First-principles data

When MoCo2Ti (No. 123) (under 10 GPa pressure) is calculated with PET-MAD-S 1.6 (machine-learned potential), the relative enthalpy ΔH vs. the I4/mmm polymorph is 9.91 meV per atom.